Simulation summary

ZnMoN₂ (space group P6₃/mmc, #194) | r²SCAN | lattice constant a: 2.905 Å | lattice constant c: 10.69 Å | density: 8.047 g/cm³ | mean distance to the nearest neighbour: 2.130 Å | shortest distance between two atoms: 2.116 Å
MgPb₂SSe₂ (space group P3m1, #156) | LDA (remark: doubtful: the gap is so narrow that the bands may be inverted) | electron effective mass: 0.24 m_e
ZnCdSnGeAs4 (space group P1) | PBEsol | calculated band gap: 0.00 eV
BaMg2Sb2 (space group C2/c), Te substituting for Sb, 1 in 16 | PBEsol | lattice constant a: 11.40 Å | lattice constant b: 8.426 Å | lattice constant c: 8.017 Å | mean distance from the doped site to its 4 nearest neighbours: 2.909 Å | change in volume per atom: -0.002 %
Au6In2Sn (space group C2/m), (100) surface, 6.5 Å film | r²SCAN | density of states within about 0.2 eV of the Fermi level: 0.286 states/eV per atom
Ni₃Cu₂Ga (space group Cmmm, #65), (100)-oriented surface, slab thickness = 3.7 Å | HSE06 | work function: 4.75 eV
La2FeSnO6 (space group R-3) | r²SCAN (remark: not the ground state) | magnetic moment: 0.40 μB/atom
IrNi5 (space group Amm2), (010) surface, 7.6 Å film | v2-sregTM | magnetic moment: 0.74 μB/atom